Computed values

HISS gives interstitial Ir in diamond cubic Si in Fd-3m (spin state with total moment 0 μB for defect charge +1 and 1 μB for defect charge 0) (remark: the spin is unsure; such values missed their lab check) a photon energy of vertical emission on electron capture at charge +1, if radiative of 0.82 eV, a vertical absorption energy for exciting an electron from the defect at charge 0 to the conduction band of 1.09 eV, a vertical emission energy for radiative hole capture at charge state 0 of 0.33 eV and an E_opt (vertical), hole photoionization to the valence band from charge +1 of 0.60 eV. r2SCAN ΔSCF on r2SCAN+rVV10 geometries predicts that a C atom (in C13H17HfO; bonded to H, 2 C and Hf; one of 8 alike) of the adsorbed product of the step N-H* + Hf(MeCp)2Me(OMe) → N-Hf(MeCp)2(OMe)* + CH4 on β-Si3N4 (0001) with surface densities of 6.0 nm⁻² for NH2 and 6.0 nm⁻² for NH (coverage = 0.67/nm2) (remark: not checked against measurements; the product may have lower forms) has a core-level C 1s binding-energy shift (relative to C bonded to H, 2 C and Hf in gaseous Hf(MeCp)2Me(OMe), 1.42, 1.42 and 2.50 Å from its heavy neighbours) of -1.00 eV, an initial-state part of the C 1s shift (relative to C bonded to H, 2 C and Hf in gaseous Hf(MeCp)2Me(OMe), 1.42, 1.42 and 2.50 Å from its heavy neighbours) of -0.13 eV and a final-state (screening) part of the C 1s shift (relative to C bonded to H, 2 C and Hf in gaseous Hf(MeCp)2Me(OMe), 1.42, 1.42 and 2.50 Å from its heavy neighbours) of -0.87 eV. r2SCAN predicts that an In atom (bonded to 5 O at 2.04 to 2.27 Å) in a-InGaZnO4 (low density, 4.75 g/cc) (pristine, quenched model 4) (remark: such values missed their lab check, which had only other elements; a learned potential made the glass) has a C_Q (e²qQ/h) of ¹¹⁵In of 243 MHz and an electric field gradient asymmetry parameter of 0.87. scalar-relativistic r2SCAN gives the isolated neutral Li–Na diatomic system (screened-to-unscreened ratio of the internuclear potential, for the lowest state found) (remark: not checked against measurements) a screening function φ(0.05 Å) of 0.727, a screening function φ(0.07 Å) of 0.655, a screening function φ(0.1 Å) of 0.565, a screening function φ(0.125 Å) of 0.500, a screening function φ(0.15 Å) of 0.443 and a screening function φ(0.2 Å) of 0.349. a collision-limit estimate on CCSD(T)//PBE0-D3(BJ) gives the gas-phase reaction Ga(iPrCp) → Ga + iPrCp (remark: not checked against measurements) a maximum possible log10 k∞ at 200 °C, k∞ in s⁻¹ of -21.4, a maximum possible log10 k∞ at 300 °C, k∞ in s⁻¹ of -14.7 and a maximum possible log10 k∞ at 400 °C, k∞ in s⁻¹ of -9.9. r2SCAN + Boltzmann transport with a constant mean free path predicts that monoclinic BaPd2Bi2 in P2_1/m (structure optimized with r2SCAN, axes chosen so that c > a > b) (remark: this method missed its lab check; without dispersion, so weakly bound layers or chains may lie too far apart; the bands' parts of the mean Hall coefficient nearly cancel, so unequal scattering could change even its sign; so anisotropic that a polycrystal's value can lie far from the mean) has a n_H(295 K) from the magnitude of the mean Hall coefficient of 8.14 ×10²² cm⁻³ and a Hall mobility μ_H at 295 K per nanometer of mean free path of 0.410 cm²/Vs. LDA predicts that monoclinic (P21/c) Hf0.25Zr0.75O2 with Ce on 3.12% of the cation sites (stress-free, one quasi-random Zr24Hf7CeO64 cell) has an average low-frequency dielectric constant at constant strain of 19.4, a lowest principal static dielectric constant at constant strain of 16.0, an intermediate principal component of the static permittivity tensor (clamped) of 20.2 and a maximum principal value of the clamped static dielectric tensor (constant strain) of 22.2. HSE06 gives wurtzite AlN with Mg on 12.5% of the cation sites and Sn on 12.5% of the cation sites (stress-free, one quasi-random Al36Mg6Sn6N48 cell) (remark: not checked against measurements) an a-axis lattice constant of 3.185 Å and a cell length c of 5.081 Å. HSE06 on r2SCAN geometries gives an H atom (neighbours Ga at 1.59 Å (which has 3 O), In at 1.97 Å (5 O); nearest O at 2.64 and 2.69 Å) at an O vacancy holding one H (charge 0; as H on metal; the missing O was bonded to 1 In and 2 Ga; nearest metals Ga at 1.9 Å, In at 2.1 Å, Ga at 2.6 Å, Zn at 2.7 Å and In at 3.3 Å) in amorphous oxide with a metal composition of In:Ga:Zn = 1:2:1 (remark: a learned potential made the glass; this form is never the stable one in HSE06) a spin-up minus spin-down s-electron count in the atomic PAW sphere of 0.002 electrons. PBE0-D3(BJ)/SMD//B3LYP-D4 predicts that the aqueous cleavage of the Si-Si bond of SiF-Si under the dimer of a nine-atom cage cut from Si(100) and capped with H (a cluster model of silicon) by OH⁻ (3 further explicit waters, etchant at 1 mol/L, associative path) (remark: this method missed its lab check) has a ΔG_RC relative to isolated reactants (T = 25 °C) of 35.1 kJ mol⁻¹, a G(TS1) − G(separated reactants) for Si–O bond formation with H transfer at 25 °C of 42.4 kJ mol⁻¹, a ΔG of the first intermediate (adduct) vs. separated reactants at 25 °C of -17.9 kJ mol⁻¹, a Gibbs free energy ΔG at 25 °C of the second transition state, in which the Si–Si bond breaks, referenced to infinitely separated reactants of 6.7 kJ mol⁻¹, a second-intermediate free energy referenced to the free reactants (bond broken, entering group bonded to the centre, 25 °C) of -3.9 kJ mol⁻¹ and a free energy of the H-transfer transition state TS3 relative to the isolated reactants at 25 °C of 1.3 kJ mol⁻¹. B3LYP-D4/C-PCM gives the first transition state in the aqueous oxidation of the Si-Si bond of SiH(OH)2-SiH3 (a cluster model of silicon) by H2O2 (3 further explicit waters, etchant at 1 mol/L, multistep oxidation; at this point: Si-O forms and 3 H transfers) a Si(central)–Si(leaving) bond length of 2.379 Å, an unsigned wavenumber of the imaginary mode of 611 cm^-1, a r(Si–O, forming) of 1.879 Å and an attack angle relative to the bond to the leaving group of 83 degrees. HSE06 predicts that Ta replacing Al in monoclinic YAl3N4 in Cm (ordered alloy, Wyckoff position 2a, coordinated by 4 N at an average distance of 1.95 Å) (remark: a charge may not be stable) has a lower limit of the stable charge states of -1 e. LAK on r2SCAN geometries predicts that an O atom (bonded to 1 In and 3 Zn; 3.05 Å from the defect) at an O vacancy holding one H (charge +1; as H on metal; the missing O was bonded to 1 In and 3 Zn; nearest metals Zn at 1.7 Å, In at 2.2 Å, Zn at 2.4 Å, Zn at 2.5 Å and In at 3.3 Å) in indium zinc oxide (amorphous, 1 In per 1 Zn) (remark: such values missed their lab check; a learned potential made the glass) has a ¹⁷O quadrupolar coupling constant C_Q of -2.33 MHz. r2SCAN predicts that an O atom (bonded to 3 In at 2.11 to 2.22 Å) in indium gallium oxide (amorphous, 3 In per 1 Ga) (pristine, quenched model 4) (remark: such values missed their lab check; a learned potential made the glass) has a ¹⁷O quadrupolar coupling constant C_Q of 3.85 MHz and an electric field gradient asymmetry parameter of 0.33. r2SCAN predicts that shear displacement of 1/3[-12-10] across the (10-10) slip plane in hexagonal Zr in P6_3/mmc (ε_⊥ = +3% (tension positive), energies as enthalpies at the resulting constant normal stress) (remark: not checked against measurements) has an unstable stacking energy, atoms relaxed only perpendicular to the fault plane of 181 mJ/m², a fractional slip displacement at the energy maximum, relaxed only along the plane normal of 0.33 and a maximum restoring stress, relaxation along the plane normal only of 2.35 GPa. r2SCAN ΔSCF predicts that the vacancy–As complex (Vac_O–As_Ge) in rutile GeO2 (charge +1, atom: O with 1 As at 1.90 Å and 2 Ge at 1.90 to 1.97 Å, 1.9 Å from the defect) (remark: such values missed their lab check) has an O 1s XPS chemical shift relative to the defect-free host of 0.35 eV, an initial-state contribution to the O 1s core-level shift relative to the perfect crystal of 0.57 eV and a final-state contribution to the O 1s core-level shift relative to the perfect crystal of -0.22 eV.